Calculated properties

## rock salt-type AlN:Be,Sn (16.7% Be, 16.7% Sn, relative to all cations), fully relaxed, single Al32Be8Sn8N48 SQS
GGA-PBEsol results
remark: the same calculation in HSE06 missed its lab check
calculated E_gap (counting any defect levels): 2.74 eV

## Re (#194), sheared along [1-100] on (0001), cell otherwise free to relax
GGA-PBEsol results
remark: not checked against measurements; in r2SCAN the structure is unstable, or nearly so, even before it's strained; earlier instabilities weren't tested
engineering shear strain γ at the ideal shear strength: 8.3 %

## amorphous oxide with a metal composition of In:Ga:Zn = 2:1:3, Ga atom (bonded to 4 O; 3.48 Å from the defect) at interstitial H (charge -1; as H on metal; nearest metals Zn at 1.7 Å, Zn at 1.8 Å, Zn at 1.9 Å, Ga at 3.5 Å and In at 3.5 Å)
r²SCAN results
remark: not checked against measurements; a learned potential made the glass; usually not the lowest form at this charge; includes a lasting rearrangement of the glass; without the cell's charged background, about 0.2 eV higher per unit of positive charge; with the core hole its sign may differ
initial-state ΔBE(Ga 1s) vs. the Ga mean in the defect-free film: -0.27 eV
ΔEB(Ga 1s, initial state) with respect to the same site in the defect-free cell: 0.06 eV

## gaseous GeCl3(dmp), name: trichloro(3-dimethylaminopropyl)germane
binary-encounter-Bethe (BEB) theory on G0W0 levels//ωB97X-D3(BJ) results
remark: not checked against measurements
total electron-impact ionization cross section at 70 eV: 30.3 Å²
total electron-impact ionization cross section at 100 eV: 29.1 Å²
total electron-impact ionization cross section at 200 eV: 22.6 Å²
total electron-impact ionization cross section at 500 eV: 13.0 Å²
total electron-impact ionization cross section at 1000 eV: 7.83 Å²

## β-Ga2O3 (C2/m), Mn on Ga's site, octahedral Ga site, charge +1, 3 unpaired electrons, no free-carrier scattering, 1e20 defects/cm³, averaged over directions
HSE06 (partly with r²SCAN force constants) + T-matrix and Boltzmann transport results
remark: the same calculation in r2SCAN missed its lab check on dopants that give free carriers; leaves out scattering by the defect's spin or reorientation
lattice thermal conductivity at 300 K with defect scattering from the mass difference only: 16.2 W/m·K

## clean cobalt (0001) surface, ordered monolayer of the alcohol C10H5F17O (R-OH → RO* + ½ H2, R = 1H,1H,2H,2H-perfluorodecyl), Γ = 2.72 molecules nm⁻², 1/cell
optB88-vdW on rev-vdW-DF2 geometries results
remark: not checked against measurements
grafting energy per molecule from the vapour onto the ungrafted surface (favourable when negative): -1.84 eV

## reaction Cu(hfac)(vtms)* → Cu(CF3C(O)CC(CF3)O)(vtms)* + H* on Al-terminated θ-CuAl2(001) precovered with 1.6 hfac per nm², 1.83 nm² cell, hfac: hexafluoroacetylacetonate, vtms: vinyltrimethylsilane, SiC5H12
harmonic transition-state theory on RPBE//rev-vdW-DF2 results
remark: the surface itself rearranges; the layer rearranges into a higher form than its reference, and a lower one may exist; may be too fast, as any rise to the separated fragments isn't counted
log10 of the reactive sticking probability at 300 °C, assuming no blocking by the layer: -34.2

## Ge–O bond cleavage in Ge(OH)3-OSiH3, a cluster model of oxidized SiGe, via acidic hydrolysis with H3O⁺ in aqueous solution, 1 extra explicit H2O, 1 M etchant, associative mechanism
ωB97M-V/C-PCM//B3LYP-D4 results
remark: this method missed its lab check; with so few waters the separated reactants lie too high, so the etchant seems too reactive
Gibbs energy change ΔG for forming the prereaction complex from the separated reactants at 25 °C: 29.5 kJ mol⁻¹
Gibbs free energy of the first intermediate (adduct) relative to the separated reactants at 25 °C: 54.4 kJ mol⁻¹
ΔG(separated reactants → adduct Int2) at 25 °C: 34.8 kJ mol⁻¹
Gibbs energy of the third activated complex (breaking of the Ge-O bond and transfer of H) minus that of the separated reactants at 25 °C: 47.3 kJ mol⁻¹
G_rel of the product complex (25 °C, reference: infinitely separated reactants): 47.8 kJ mol⁻¹

## WC (#187), self-supporting film (orientation (0001), thickness 0.71 nm), 5 atomic layers, W-terminated on both sides, ordered Cl adlayer of 6.8 atoms/nm² on the top surface, T = 300 K, transport along [11-20]
PBEsol on rescaled r²SCAN geometries results
remark: not checked against measurements; the adsorbed atoms are so close that they probably repel and overlap
width-normalized ballistic conductance at ΔEF = -0.2 eV: 4.61 G₀/nm
width-normalized ballistic conductance at ΔEF = -0.1 eV: 4.97 G₀/nm
width-normalized ballistic conductance at ΔEF = +0.1 eV: 5.13 G₀/nm
width-normalized ballistic conductance at ΔEF = +0.2 eV: 5.09 G₀/nm

## RuSi (#221), [111] tensile test under a steady hydrostatic tensile preload of 2 GPa, otherwise free to deform, stress and strain zeroed after preloading
GGA-PBEsol results
remark: past the first instability in r2SCAN
tensile stress (true) at 22.5% extension: 20.8 GPa
tensile stress (true) at 25% extension: 20.9 GPa
tensile stress (true) at 27.5% extension: 21.0 GPa
tensile stress (true) at 30% extension: 21.0 GPa
tensile stress (true) at 32.5% extension: 20.8 GPa
tensile stress (true) at 35% extension: 20.8 GPa

## HCOOH(a) → CHOH(a) + O(a) on Ir(111) precovered with 1.9 hexafluoroacetylacetonato ligands/nm², 1.61 nm² cell, hfac: hexafluoroacetylacetonate
rev-vdW-DF2 results
remark: this method missed its lab check on clean surfaces' barriers; any barrier to entering the layer is left out
energy of the activated complex relative to the reactant in the gas phase: 0.18 eV

## diamond-cubic Ge (Fd-3m), Ag on Ge's site, at the measured lattice, charge -2, spin 1/2, about Cs symmetry, nucleus: Ge with 4 Ge at 2.44 to 2.46 Å, 2.44 Å from the atom with the most spin, mean of 2 alike
HSE results
remark: probably depends on the cell's size; sensitive to the k-mesh; the isotropic part lacks core polarization
isotropic component of the germanium-73 hyperfine tensor: -5.95 MHz
⁷³Ge axial hyperfine parameter b (defined by A∥ = a + 2b): -1.49 MHz

## amorphous indium gallium oxide with an atomic In:Ga ratio of 2:1, Ga atom (bonded to 4 O at 1.81 to 1.92 Å), pristine, quenched model 3
LAK on r²SCAN geometries results
remark: such values missed their lab check; a learned potential made the glass
NQCC C_Q for Ga-71: 18.9 MHz

## rutile TiO2/SnO2 (101) superlattice, alternating 1 and 3 cation planes, zero stress, space group Pc, ideal rutile axes
PBEsol on r²SCAN+rVV10 geometries results
remark: not checked against measurements
⟨Z*aa⟩ of Ti: 5.48 e
average Ti Born charge Z* parallel to b: 5.93 e
mean cc component of the Born effective charge tensor of Ti: 5.68 e
⟨Z*aa⟩ of Sn: 4.19 e
average Sn Born charge Z* parallel to b: 4.16 e
mean cc component of the Born effective charge tensor of Sn: 4.89 e

## HCOOH* → CHOH* + O* on Mo(321) precovered with 3.6 N(CH3)2/nm², 1.11 nm² of surface per periodic cell
harmonic transition-state theory on optB88-vdW//rev-vdW-DF2 results
remark: the same calculation in rev-vdW-DF2 missed its lab check on clean surfaces' barriers
log10 of the forward rate constant in s⁻¹ at 200 °C: 8.4
log10 of the forward rate constant in s⁻¹ at 300 °C: 9.2
log10 of the forward rate constant in s⁻¹ at 400 °C: 9.8

## bare (-111) surface of monoclinic HfO2, surface O atom (bonded to 2 Hf, and to Sn of the adsorbate; 0.1 Å above the adsorbate-free surface's top heavy atom) beside intact adsorbed Sn(NMe2)4, coverage = 0.76/nm2
HSE06 ΔSCF on r²SCAN+rVV10 geometries results
remark: its lab check passed, but had no case like this
BE(O 1s) relative to E_vac of the surface prior to adsorption (single-line experimental calibration): 534.69 eV
ΔBE(O 1s) vs. the substrate peak: -0.80 eV

## gas-phase ion-pair formation e⁻ + MoO(NMe2)2 → MoO(NMe2)⁻ + NMe2⁺ (rearranged) + e⁻
r²SCAN-D4//ωB97X-D3(BJ) results
remark: not checked against measurements
thermochemical threshold at 0 K: 8.45 eV

## monoclinic ZrO2, C atom occupying an O lattice site complexed with a Ge atom occupying a Zr lattice site, charge +1, spin 1/2, on the O site with 4 Zr at a mean 2.21 Å, about C1 symmetry, nucleus: O with 1 C at 1.41 Å and 3 Zr at 2.15 to 2.43 Å, 1.41 Å from the atom with the most spin
HSE results
remark: this charge is never the stable one
isotropic ¹⁷O HFCC: -14.9 MHz
¹⁷O anisotropic HFCC A_aniso (A∥ = A_iso + 2A_aniso): -21.9 MHz
¹⁷O quadrupolar coupling constant CQ: -7.29 MHz
asymmetry of the EFG tensor: 0.36
spin density integrated over the atom's Voronoi cell: 0.123 electrons
s-orbital spin population in the atom's PAW sphere: 0.002 electrons

## hydroxylated rutile SnO2(110) (OH_t 4.7 nm⁻², OH_br 4.7 nm⁻²), C atom (in CH4InO; bonded to 3 H and In) of the adsorbed product of the step O-InMe2* + H2O → O-InMe(OH)* + CH4 (earlier: InMe3 binds at O-H and loses Me as CH4), coverage = 0.78/nm2
r²SCAN on r²SCAN+rVV10 geometries results
remark: the product may have lower forms
ground-state QTAIM charge of C: -0.39 e
Bader atomic charge q(C) in the core-hole final state, hole charge counted: -1.21 e
change in adsorbate Bader electron population from the ground state to the core-hole state (overestimates electron transfer): 0.19

## bare Ta(110), surface Ta atom (bonded to 10 Ta, and to F of the adsorbate; level with the adsorbate-free surface's top heavy atom; one of 5 alike) beside reacted SiF4 (split into F3Si (on Ta) and F (on Ta)), coverage 0.81 per nm²
r²SCAN+rVV10 results
remark: other products may be lower
minimum Ta–Ta bond length: 2.79 Å
longest Ta–Ta bond length: 3.35 Å
Ta(surface)-F(adsorbate) bond distance: 2.23 Å

## AlN, Ge atom occupying an Al lattice site complexed with a Mg atom occupying an Al lattice site, most stable configuration of each charge state
HSE results
remark: not checked against measurements
lowest principal elastic dipole moment at charge 0 (positive sign: defect expands the lattice): 6.1 eV
P2 (q = 0), elastic dipole tensor eigenvalue with P1 ≤ P2 ≤ P3 (positive for expansion): 6.7 eV
P1 in the 0 charge state (elastic dipole principal values ordered P1 ≥ P2 ≥ P3, positive for dilatation of the crystal): 7.4 eV

## gaseous FCO, name: fluoroformyl radical
G0W0@ωB97X-D3(BJ)//ωB97X-D3(BJ) results
remark: not checked against measurements
ionisation energy of occupied level 7, counted from the highest, degenerate levels grouped: 18.8 eV
ionisation energy of occupied level 8, counted from the highest, degenerate levels grouped: 18.9 eV
ionisation energy of occupied level 9, counted from the highest, degenerate levels grouped: 21.8 eV
ionisation energy of occupied level 10, counted from the highest, degenerate levels grouped: 22.5 eV
ionisation energy of occupied level 11, counted from the highest, degenerate levels grouped: 34.9 eV
ionisation energy of occupied level 12, counted from the highest, degenerate levels grouped: 40.0 eV

## rhombohedral Bi2Te3 (#166), K atom occupying a Bi lattice site
r²SCAN+rVV10 with HSE06 band edges results
remark: spin-orbit coupling matters here, and is left out; this method missed its lab check
(0/2−) transition level above the valence band: 0.04 eV
(0/2−) transition level below the conduction band: 0.80 eV

## TiSi2 (Cmcm), dissolved Ru, rich limits set by the pure elements or spontaneous vacancies, ignoring other compounds
r²SCAN results
remark: not checked against measurements
activation energy for interstitial diffusion at equilibrium under Ti-rich conditions, referenced to the most stable site: 4.86 eV
activation energy for interstitial diffusion at equilibrium under Si-rich conditions, referenced to the most stable site: 4.15 eV